DFT results

crystal & space group & case & method & formation enthalpy [eV per atom] & observed \\
\hline
Ba2CoTeO6 & No. 139 & - & r2SCAN & -2.10 & - \\
NaMgRu2P2 & No. 99 & - & r2SCAN & -0.64 & - \\
Ac3SbSe3 & No. 5 & - & r2SCAN+rVV10 & -2.13 & - \\
NaSr2IO6 & No. 14 & - & PBE & -1.77 & - \\
LuMn2Te5 & P4/nmm & - & r2SCAN & -0.76 & - \\
Rh2Ir3Si3 & No. 55 & nonmagnetic calculation & PBE & -0.59 & - \\
Ra2SbI & No. 225 & - & HSEsol & -1.42 & - \\
K2PbP4O12 & No. 140 & nonmagnetic calculation & r2SCAN & -2.31 & - \\
LaAgTe2 & No. 164 & - & r2SCAN & -1.15 & - \\
KAlS2 & P212121 & - & r2SCAN+rVV10 & -1.48 & - \\
CeCrF6 & No. 87 & - & r2SCAN & -3.70 & - \\
NbCo3B2 & No. 166 & - & PBE & -0.48 & - \\
CaFeO(AsO4) & No. 15 & - & HSE06 & -2.01 & - \\
Fr2CsBr5 & No. 12 & - & r2SCAN+rVV10 & -1.51 & - \\
Fe2H & P-4m2 & - & r2SCAN & 0.06 & - \\
BaSi2O2N2 & No. 4 & - & r2SCAN & -2.29 & - \\
RbAu2Br7 & C2/c & no spin & r2SCAN+rVV10 & -0.55 & - \\
NiNb3N2 & No. 187 & - & r2SCAN & -0.72 & - \\
Tl2Se & No. 97 & - & r2SCAN+rVV10 & -0.41 & Tl2Se (tetragonal, P4/n): formation enthalpy -93.3 kJ/mol (298 K) \\
GeH3Cl & Cmc21 & - & r2SCAN+D4 & -0.25 & - \\
NaMoSi2O6 & No. 2 & - & HSE06 & -2.48 & - \\
cotunnite-type CaF2 & - & nonmagnetic calculation & r2SCAN & -4.21 & CaF2 (fluorite, Fm-3m): formation enthalpy -1214 kJ/mol (298 K) \\
MgAs2O6 & P-31m & - & PBE & -1.57 & - \\
PtRh2O4 & No. 166 & - & r2SCAN+rVV10 & -0.75 & - \\